Simulation summary

amorphous Ge40As22Te38 was studied in r2SCAN+rVV10 (remark: a learned potential made the glass), where its density equals 5.311 g/cm³, its Young's modulus equals 30.2 GPa, its mean coordination equals 3.03, its mean bond length equals 2.600 Å and its formation energy equals 0.0771 eV/atom.